Calculated properties

YTaN2O (Pnma), (100) surface, 11.4 Å film
functional: r2SCAN
surface energy σ: 1.6 J m-2

BeHgZn2S4 (11-20) (R3m), 5.6 Å film
functional: MACE-MPA-0 (machine-learned potential)
surface energy σ: 0.3 J m-2